(100)-oriented cubic VNa7O6 surface (P2_13)
functional: DFT-r2SCAN
remark: perhaps lowered by a distortion
specific surface energy: 0.55 J m-2

(210)-oriented cubic RhFe3 surface (Fm-3m)
functional: DFT-r2SCAN
specific surface energy: 2.55 J m-2

Ag4SeS (P21), (101) surface
functional: r2SCAN+rVV10
specific surface energy: 0.59 J m-2

Co2Zn (P-3m1), (01-12) surface
functional: r2SCAN+rVV10
specific surface energy: 2.21 J m-2

(11-20)-oriented hexagonal WAlBaNaO6 surface (P6_3mc)
functional: DFT-r2SCAN
remark: perhaps lowered by a distortion
specific surface energy: 0.76 J m-2

Ge4Te (Cmcm), (010) surface
functional: r2SCAN+rVV10
specific surface energy: 0.19 J m-2

(02-21)-oriented trigonal Ga3CuCo surface (P3m1), no spin
functional: DFT-r2SCAN
specific surface energy: 1.36 J m-2

(010)-oriented monoclinic TiHf3N surface (C2/m)
functional: DFT-r2SCAN
specific surface energy: 1.83 J m-2